Calculated properties

- bare Cu(111) surface, reaction HfCp(NMe2)3 → C11H22HfN3* + H* (by C-H scission; HfCp(NMe2)3 = (cyclopentadienyl)tris(dimethylamido)hafnium) at a full inhibitor layer of butanethiol (bound by BuSH → C4H9S* + ½ H2; 6.1 per nm²), less one molecule per cell,, 1.48 nm² slab cell, gas phase at 10 Pa: transition-state theory on r2SCAN+rVV10 (remark: not checked against measurements; a product has no bond to the surface, and might desorb; a surface atom is drawn up, over an unknown barrier; an unconfirmed saddle; with estimated vibrations) log10 of the reverse rate constant in s⁻¹ (250 °C) 11.9
- bare W(110) surface, reaction Ru(tmm)(CO)3 → C7H5O3Ru* + H* (by C-H scission; Ru(tmm)(CO)3 = tricarbonyl(trimethylenemethane)ruthenium) at a full inhibitor layer of aniline (bound by aniline → C6H6N* + ½ H2; 2.0 per nm²), 1.48 nm² slab cell, gas phase at 10 Pa: transition-state theory on optB88-vdW//r2SCAN+rVV10 (remark: not checked against measurements; no path to this product was searched; with estimated vibrations) log10 of the reverse rate constant in s⁻¹ (250 °C) 4.9
- TiN(100) (clean surface), reaction [C4H9S]* + RuO4 → [C4H9S]ORuO3* at a full inhibitor layer of butanethiol (bound by BuSH → C4H9S* + ½ H2; 5.6 per nm²), 1.78 nm² slab cell, gas phase at 10 Pa: transition-state theory on r2SCAN+rVV10 (remark: not checked against measurements; from a constrained structure, not a true saddle; other bonds change too; the reference layer relaxed to a lower form; the top may be a constrained point on the way into the layer; with estimated vibrations) log10 of the reverse rate constant in s⁻¹ (250 °C) -19.0
- a-HfO2 slab with 6.7 surface OH per nm², reaction Hf(NMe2)4 → HfC8H24N4(H)* (in which the surface's O-H bond parts, with what it took from the surface in brackets; Hf(NMe2)4 = tetrakis(dimethylamido)hafnium) at a full inhibitor layer of ethanethiol (bound by EtSH + OH* → C2H5S* + H2O; 3.3 per nm²), 1.19 nm² slab cell, gas phase at 10 Pa: transition-state theory on r2SCAN+rVV10 (remark: not checked against measurements; an unconfirmed saddle; one patch of a glass that a learned potential made; with estimated vibrations) log10 of the reverse rate constant in s⁻¹ (250 °C) 9.2, log10 of the forward rate per site in s⁻¹, ignoring the reverse reaction (250 °C) 0.6
- amorphous SiO2 with 4.1 OH per nm², reaction O-H* + HfCp(NMe2)3 → O-Hf(C5H5)(NMe2)2* + HNMe2 (HfCp(NMe2)3 = (cyclopentadienyl)tris(dimethylamido)hafnium) at a full inhibitor layer of HCOOH (bound by HCOOH + OH* → CHO2* + H2O; 4.1 per nm²), less one molecule per cell,, 1.45 nm² cell, gas at 10 Pa: transition-state theory on ωB97M-V//r2SCAN+rVV10 (remark: not checked against measurements; from a constrained structure, not a true saddle; one patch of a glass that a learned potential made; other bonds change too; the slab has a lower form; with estimated vibrations) log10 of the reverse rate constant in s⁻¹ (250 °C) 10.2, log10 of the reaction probability per collision (250 °C) 0.0
- bare Co(0001) surface, reaction MoOCl4 → MoOCl3* + Cl*, 0.84 nm² slab cell, gas phase at 10 Pa: transition-state theory on optB88-vdW//r2SCAN+rVV10 (remark: r2SCAN+rVV10 missed its lab check on sticking probabilities; a lower path may exist; its electronic state is in doubt; with estimated vibrations) log10 of the reverse rate constant in s⁻¹ (250 °C) 6.6
- bare Ru(0001) surface, reaction C3H7ClSi* → C3H7* + ClSi* at a full inhibitor layer of trichloro(propyl)silane (bound by Si(nPr)Cl3 → SiC3H7Cl* + 2 Cl*; 1.3 per nm²), 1.57 nm² periodic slab model: transition-state theory on r2SCAN+rVV10 (remark: this method missed its lab check on layers' densities and losses; a higher saddle may lie on the way; an unconfirmed saddle; the products may lie far above their lowest places; with estimated vibrations) log10 of the reverse rate constant in s⁻¹ (250 °C) 8.4
- amorphous Si3N4 with surface densities of 4.3 NH2 and 4.3 NH per nm², reaction C3H8Cl2NSi* + H* → C3H9Cl2NSi at a full inhibitor layer of trichloro(propyl)silane (bound by Si(nPr)Cl3 + H* → SiC3H7Cl2* + HCl; 2.6 per nm²), 1.16 nm² periodic slab model: transition-state theory on ωB97M-V//r2SCAN+rVV10 (remark: r2SCAN+rVV10 missed its lab check on layers' densities and losses; its edge-sharing tetrahedra may be unusually reactive; one patch of a glass that a learned potential made; other bonds change too; the slab has a lower form) log10 of the reverse rate constant in s⁻¹ (250 °C) 8.0, Arrhenius activation energy of desorption of the gaseous product (250 °C) 0.94 eV, log10 of the rate constant of desorption of the gaseous product in s⁻¹ (250 °C) 9.1
- a-Al2O3 slab with 7.2 surface OH per nm², reaction O-H* + MoCl5 → O-MoCl4* + HCl at a full inhibitor layer of acetic acid (bound by AcOH + OH* → C2H3O2* + H2O; 5.4 per nm²), 1.11 nm² slab cell, gas phase at 10 Pa: transition-state theory on r2SCAN+rVV10 (remark: not checked against measurements; a higher saddle may lie on the way; a product has no bond to the surface, and might desorb; a surface atom is drawn up, over an unknown barrier; an unconfirmed saddle; one patch of a glass that a learned potential made; other bonds change too; the reference layer relaxed to a lower form; the slab has a lower form; with estimated vibrations) log10 of the reverse rate constant in s⁻¹ (400 °C) 5.2
- bare Mo(110) surface, reaction [C6H5N]H* + MoO2Cl2 → [C6H5N]MoO2Cl* + HCl at a full inhibitor layer of aniline (bound by aniline → C6H6N* + ½ H2; 2.6 per nm²), 1.54 nm² slab cell, gas phase at 10 Pa: transition-state theory on r2SCAN+rVV10 (remark: not checked against measurements; with estimated vibrations) log10 of the reverse rate constant in s⁻¹ (400 °C) 5.6, Arrhenius activation energy of desorption of the gaseous product (400 °C) 0.48 eV, log10 of the prefactor of desorption of the gaseous product in s⁻¹ (400 °C) 15.9, log10 of the rate constant of desorption of the gaseous product in s⁻¹ (400 °C) 12.4, log10 of the reaction probability per collision (400 °C) -9.2